DFT-r2SCAN run on Y4Al2O (space group No. 139), (100) facet, 6.8 Å film finished: specific surface energy = 1.17 J/m2
DFT-HSE06 run on FePt2Ga (space group No. 139), (100) facet, 3.9 Å film (remark: doubtful: it includes the strain energy of another functional's geometry) finished: specific surface energy = 1.70 J/m2
PET-OMAD-S (machine-learned potential) run on YTaAl (space group No. 129), (100) facet, 10.1 Å film finished: specific surface energy = 1.60 J/m2
DFT-r2SCAN run on TaNb2VN4 (space group P-6m2), (11-20) surface, 4.3 Å film (remark: doubtful: it includes the strain energy of another functional's geometry) finished: specific surface energy = 3.21 J/m2
DFT-r2SCAN run on ScGaO3 (space group No. 15), (001) facet, 10.6 Å film finished: specific surface energy = 1.45 J/m2
MACE-MPA-0 (machine-learned potential) run on niobium metal (space group No. 194), (10-10) facet, 4.7 Å film finished: specific surface energy = 1.82 J/m2 [experimental value: Nb (Im-3m): mean surface energy = 2.1 J/m² (high temperature, near melting point)]
DFT-r2SCAN run on CsTlTeSe2 (space group No. 12), (010) facet, 10.7 Å film finished: specific surface energy = 0.14 J/m2
PET-OMat-S (machine-learned potential) run on Pd3In2As (space group No. 36), (100) facet, 17.4 Å film (remark: doubtful: the cells may differ in a second way, such as a distortion that only some of them made, so their differences needn't come from the stated change) finished: specific surface energy = 0.73 J/m2
r2SCAN+rVV10 run on ScNiSi3 (space group No. 65), (100) facet, 7.6 Å film finished: specific surface energy = 1.81 J/m2
DFT-r2SCAN run on Ti4SnC2Se (space group P-6m2), (11-20) surface, 8.0 Å film finished: specific surface energy = 2.01 J/m2
PET-OMat-S (machine-learned potential) run on Ti4IrCo (space group P4/mmm), (101) surface, 11.5 Å film finished: specific surface energy = 2.08 J/m2
DFT-r2SCAN run on full-Heusler TiMn2Ge (space group No. 225), (110) facet, 4.1 Å film (remark: doubtful: it includes the strain energy of another functional's geometry) finished: specific surface energy = 1.44 J/m2